First-principles data

r²SCAN gives Ti(i) in HZO (P-1, #2) (ordered alloy) (remark: this charge state isn't settled) a Bader charge on Ti for defect charge state q = 0 of 1.33 e.